Calculated properties

formula, case, theory, remark, result
F-43m 3C-SiC with Bi impurities filling 3.12% of the C sites (N_Bi = 1.5×10²¹ cm⁻³), "periodic array of neutral dopants, at the undoped r2SCAN lattice, no spin-orbit coupling", DFT-r2SCAN, the same calculation in HSE06 missed its lab check, "electron optical mass (pristine host, rigid-band model, same carrier concentration) 0.372 m_e; rigid-band unscreened plasma energy of the pristine host at equal electron density 2.37 eV"
bulk SiGe (F-43m) in which Al substitutes for 6.25% of the Si (N_Al = 1.5×10²¹ cm⁻³), "ordered alloy, periodic array of neutral dopants, at the undoped r2SCAN lattice, no spin-orbit coupling", DFT-r2SCAN, the same calculation in HSE06 missed its lab check, "optical m* (undoped host, RBA, same hole density p) 0.347 m_e; unscreened Drude plasma frequency of the pure host with equivalent rigid-band hole doping 2.41 eV"
"Bi-doped Si₃Ge (P-4m2, 0.694% of Si sites substituted, 2.5×10²⁰ cm⁻³)", "ordered alloy, periodic array of neutral dopants, site beside 2 Si and 2 Ge, at the undoped r2SCAN lattice, site symmetry mm2, no spin-orbit coupling", DFT-r2SCAN, "the same calculation in HSE06 missed its lab check; another form is close in energy, and other methods may prefer it; the sampled k-points may miss some valleys", optical mass of the pristine host at the same free-electron density with compensating jellium 0.436 m_e; Drude plasma frequency of the pristine host with the same electron concentration and a uniform compensating background 0.892 eV
Si (Fd-3m) with Bi on 3.12% of the Si sites (1.5×10²¹ cm⁻³), "periodic array of neutral dopants, at the undoped r2SCAN lattice, no spin-orbit coupling", HSE06 on r2SCAN geometries, this method missed its lab check, "electron optical mass (pristine host, rigid-band model, same carrier concentration) 0.359 m_e; rigid-band unscreened plasma energy of the pristine host at equal electron density 2.44 eV"
"1.5×10²¹ cm⁻³ In-doped Si₃Ge (P-4m2 host, Si-site dopant fraction 4.17%)", "ordered alloy, periodic array of neutral dopants, site beside 2 Si and 2 Ge, at the undoped r2SCAN lattice, site symmetry mm2, no spin-orbit coupling", TASK on r2SCAN geometries, "the same calculation in HSE06 missed its lab check; another form is close in energy, and other methods may prefer it", "optical m* (undoped host, RBA, same hole density p) 0.344 m_e; unscreened Drude plasma frequency of the pure host with equivalent rigid-band hole doping 2.46 eV"
2H-WSe2 (P63/mmc) with Nb on 2% of the W sites (3.2×10²⁰ cm⁻³), "bulk layered crystal, periodic array of neutral dopants, at the undoped r2SCAN+rVV10 lattice, no spin-orbit coupling", LAK on r2SCAN+rVV10 geometries, the same calculation in HSE06 missed its lab check; the sampled k-points may miss some valleys, "m*_opt (undoped host + jellium, same hole concentration) 0.828 m_e; unscreened free-carrier plasma energy of the dopant-free host under p-type jellium doping to the same carrier concentration 0.733 eV"
bulk SiGe (F-43m) in which B substitutes for 6.25% of the Si (N_B = 1.5×10²¹ cm⁻³), "ordered alloy, periodic array of neutral dopants, at the undoped r2SCAN lattice, no spin-orbit coupling", HSE06 on r2SCAN geometries, this method missed its lab check, "optical m* (undoped host, RBA, same hole density p) 0.349 m_e; unscreened Drude plasma frequency of the pure host with equivalent rigid-band hole doping 2.41 eV"
F-43m 3C-SiC with P impurities filling 6.25% of the C sites (N_P = 3.0×10²¹ cm⁻³), "periodic array of neutral dopants, at the undoped r2SCAN lattice, no spin-orbit coupling", HSE06 on r2SCAN geometries, this method missed its lab check, "electron optical mass (pristine host, rigid-band model, same carrier concentration) 0.402 m_e; rigid-band unscreened plasma energy of the pristine host at equal electron density 3.22 eV"
"Re-doped 2H-MoSe₂ (P63/mmc, 12.5% of Mo sites substituted, 2.0×10²¹ cm⁻³)", "bulk layered crystal, periodic array of neutral dopants, at the undoped r2SCAN+rVV10 lattice, no spin-orbit coupling", r2SCAN on r2SCAN+rVV10 geometries, the same calculation in HSE06 missed its lab check, "electron optical mass (pristine host, rigid-band model, same carrier concentration) 0.781 m_e; rigid-band unscreened plasma energy of the pristine host at equal electron density 1.89 eV"
"P-doped 2H-WSe₂ (P63/mmc, 6.25% of Se sites substituted, 2.0×10²¹ cm⁻³)", "bulk layered crystal, periodic array of neutral dopants, at the undoped r2SCAN+rVV10 lattice, no spin-orbit coupling", TASK on r2SCAN+rVV10 geometries, the same calculation in HSE06 missed its lab check; the sampled k-points may miss some valleys, "m*_opt (undoped host + jellium, same hole concentration) 0.873 m_e; unscreened free-carrier plasma energy of the dopant-free host under p-type jellium doping to the same carrier concentration 1.78 eV"
Mo-site-doped 2H-MoSe₂ (P63/mmc) with an atomic ratio Nb/(Mo + Nb) of 3.12% (5.0×10²⁰ cm⁻³), "bulk layered crystal, periodic array of neutral dopants, at the undoped r2SCAN+rVV10 lattice, no spin-orbit coupling", LAK on r2SCAN+rVV10 geometries, the same calculation in HSE06 missed its lab check, "optical m* (undoped host, RBA, same hole density p) 0.987 m_e; unscreened Drude plasma frequency of the pure host with equivalent rigid-band hole doping 0.840 eV"
F-43m 3C-SiC with As impurities filling 6.25% of the Si sites (N_As = 3.0×10²¹ cm⁻³), "periodic array of neutral dopants, at the undoped r2SCAN lattice, no spin-orbit coupling", LAK on r2SCAN geometries, the same calculation in HSE06 missed its lab check, "electron optical mass (pristine host, rigid-band model, same carrier concentration) 0.419 m_e; rigid-band unscreened plasma energy of the pristine host at equal electron density 3.15 eV"
"As-doped 2H-MoSe₂ (P63/mmc, 6.25% of Se sites substituted, 2.0×10²¹ cm⁻³)", "bulk layered crystal, periodic array of neutral dopants, at the undoped r2SCAN+rVV10 lattice, no spin-orbit coupling", TASK on r2SCAN+rVV10 geometries, the same calculation in HSE06 missed its lab check; the sampled k-points may miss some valleys, "m*_opt (undoped host + jellium, same hole concentration) 1.03 m_e; unscreened free-carrier plasma energy of the dopant-free host under p-type jellium doping to the same carrier concentration 1.64 eV"
SiGe (F-43m) with Bi on 1.56% of the Si sites (3.7×10²⁰ cm⁻³), "ordered alloy, periodic array of neutral dopants, at the undoped r2SCAN lattice, no spin-orbit coupling", DFT-r2SCAN, the same calculation in HSE06 missed its lab check, "electron optical mass (pristine host, rigid-band model, same carrier concentration) 0.333 m_e; rigid-band unscreened plasma energy of the pristine host at equal electron density 1.23 eV"
Si3Ge (P-4m2) with As on 0.694% of the Si sites (2.5×10²⁰ cm⁻³), "ordered alloy, periodic array of neutral dopants, site beside 2 Si and 2 Ge, at the undoped r2SCAN lattice, site symmetry mm2, no spin-orbit coupling", DFT-r2SCAN, "the same calculation in HSE06 missed its lab check; another form is close in energy, and other methods may prefer it; the sampled k-points may miss some valleys", optical mass of the pristine host at the same free-electron density with compensating jellium 0.436 m_e; Drude plasma frequency of the pristine host with the same electron concentration and a uniform compensating background 0.892 eV
diamond-cubic Si (Fd-3m) with 3.12% of its atoms replaced by Al (1.5×10²¹ cm⁻³), "periodic array of neutral dopants, at the undoped r2SCAN lattice, no spin-orbit coupling", TASK on r2SCAN geometries, the same calculation in HSE06 missed its lab check, "optical m* (undoped host, RBA, same hole density p) 0.362 m_e; unscreened Drude plasma frequency of the pure host with equivalent rigid-band hole doping 2.43 eV"
Si3Ge (P-4m2) with P on 3.12% of the Ge sites (3.8×10²⁰ cm⁻³), "ordered alloy, periodic array of neutral dopants, at the undoped r2SCAN lattice, no spin-orbit coupling", DFT-r2SCAN, the same calculation in HSE06 missed its lab check; the sampled k-points may miss some valleys, optical mass of the pristine host at the same free-electron density with compensating jellium 0.432 m_e; Drude plasma frequency of the pristine host with the same electron concentration and a uniform compensating background 1.10 eV
4H-SiC (P63mc) with P on 1.56% of the C sites (7.6×10²⁰ cm⁻³), "periodic array of neutral dopants, site beside 4 Si (hexagonal), at the undoped r2SCAN lattice, site symmetry 3m, no spin-orbit coupling", DFT-r2SCAN, "the same calculation in HSE06 missed its lab check; another form is close in energy, and other methods may prefer it", "electron optical mass (pristine host, rigid-band model, same carrier concentration) 0.420 m_e; rigid-band unscreened plasma energy of the pristine host at equal electron density 1.57 eV"
"B-doped 4H-SiC (P6₃mc, 3.0×10²¹ cm⁻³, 6.25% of Si sites substituted)", "periodic array of neutral dopants, site beside 4 C (hexagonal), at the undoped r2SCAN lattice, site symmetry 3m, no spin-orbit coupling", DFT-r2SCAN, "the same calculation in HSE06 missed its lab check; another form is close in energy, and other methods may prefer it", "optical m* (undoped host, RBA, same hole density p) 1.13 m_e; unscreened Drude plasma frequency of the pure host with equivalent rigid-band hole doping 1.92 eV"
"1.5×10²¹ cm⁻³ Bi-doped Si₃Ge (P-4m2 host, Ge-site dopant fraction 12.5%)", "ordered alloy, periodic array of neutral dopants, at the undoped r2SCAN lattice, no spin-orbit coupling", LAK on r2SCAN geometries, the same calculation in HSE06 missed its lab check, "electron optical mass (pristine host, rigid-band model, same carrier concentration) 0.473 m_e; rigid-band unscreened plasma energy of the pristine host at equal electron density 2.10 eV"
"Al-doped Si₃Ge (P-4m2, 3.12% of Ge sites substituted, 3.8×10²⁰ cm⁻³)", "ordered alloy, periodic array of neutral dopants, at the undoped r2SCAN lattice, no spin-orbit coupling", DFT-r2SCAN, the same calculation in HSE06 missed its lab check, "optical m* (undoped host, RBA, same hole density p) 0.324 m_e; unscreened Drude plasma frequency of the pure host with equivalent rigid-band hole doping 1.27 eV"
S-site-doped 2H-WS₂ (P63/mmc) with an atomic ratio P/(S + P) of 1.56% (5.7×10²⁰ cm⁻³), "bulk layered crystal, periodic array of neutral dopants, at the undoped r2SCAN+rVV10 lattice, no spin-orbit coupling", HSE06 on r2SCAN+rVV10 geometries, this method missed its lab check, "optical m* (undoped host, RBA, same hole density p) 0.715 m_e; unscreened Drude plasma frequency of the pure host with equivalent rigid-band hole doping 1.05 eV"
Mo-site-doped 2H-MoS₂ (P63/mmc) with an atomic ratio Ta/(Mo + Ta) of 4.17% (7.7×10²⁰ cm⁻³), "bulk layered crystal, periodic array of neutral dopants, at the undoped r2SCAN+rVV10 lattice, no spin-orbit coupling", HSE06 on r2SCAN+rVV10 geometries, this method missed its lab check, "optical m* (undoped host, RBA, same hole density p) 0.802 m_e; unscreened Drude plasma frequency of the pure host with equivalent rigid-band hole doping 1.15 eV"
"4H-SiC:P (P63mc, 1.56% of Si sites, [P] = 7.6×10²⁰ cm⁻³)", "periodic array of neutral dopants, site beside 4 C (quasi-cubic), at the undoped r2SCAN lattice, site symmetry 3m, no spin-orbit coupling", DFT-r2SCAN, "the same calculation in HSE06 missed its lab check; another form is close in energy, and other methods may prefer it", "electron optical mass (pristine host, rigid-band model, same carrier concentration) 0.420 m_e; rigid-band unscreened plasma energy of the pristine host at equal electron density 1.57 eV"